SG4 gives tetragonal intermetallic Sr2AuZn4Al3 (P-4m2, No. 115) a D(E) averaged from about 0.4 eV below to about 0.4 eV above E_F of 0.431 states/eV per atom.
DFT-r2SCAN gives a (11-20)-oriented hexagonal Nb4AuSiC2 surface (P-6m2, No. 187) (thickness t = 4.8 Å) a D(E) averaged from about 0.2 eV below to about 0.2 eV above E_F of 0.395 states/eV per atom.
r2SCAN-L predicts that Pd3Zn2Al2 (R-3m) (remark: doubtful: it includes the strain energy of another functional's geometry) has an E_form of -0.60 eV atom⁻¹.
DFT-HSE06 gives the (010) surface of Y3Sc2InN6 (Cmmm) (21.3 Å film) a surface formation energy of 1.07 J/m2.
DFT-r2SCAN gives a (11-20) slab of hexagonal nickel nitride (Ni3N) (P6_322, No. 182) (thickness t = 6.8 Å) a surface formation energy of 2.01 J/m2.
DFT-HSE06 gives a Na substitutional on Sn in rock salt SnTe (1 out of 16) (remark: doubtful) a substitutional energy of -1.19 eV.
PBEsol+U gives orthorhombic magnesium zinc nickel oxide (MgZn2NiO4) (Cmmm, No. 65) a calculated E_gap of 2.37 eV.
DFT-r2SCAN predicts that a Mn substitutional on Ti (site 4 of 4) in tetragonal intermetallic Ti4Ru2NiAl9 (P4mm, No. 99) (1 out of 8) has an a-axis lattice constant of 3.936 Å, a unit-cell edge length c of 15.14 Å, a ⟨d⟩ from the doped site to its 12 NNs of 2.718 Å and a change in cell volume per atom of -0.608 %.
rVV10 gives a 2D slab of monoclinic GeAsSe (C2/m, No. 12) (3L) a calculated E_g (direct) of 0.212 eV.
PET-OMat-S (machine-learned potential) predicts that a neutral Te vacancy in rhombohedral HgCdSeTe (R3m, No. 160) (relative to the pure elements, supercell of 28 atoms) has a formation enthalpy of 1.31 eV.
r2SCAN+SOC gives a (100) slab of tetragonal hafnium nickel arsenide (HfNi7As2) (I4/mmm, No. 139) (thickness t = 3.7 Å) (remark: doubtful: it includes the strain energy of another functional's geometry) a surface formation energy of 1.78 J/m2.
SOGGA predicts that a neutral Fe-on-Ge antisite in Fe5Ge (P-3m1) (36-atom cell, Fe-rich) (remark: doubtful: it includes the strain energy of another functional's geometry) has a formation enthalpy of 0.34 eV.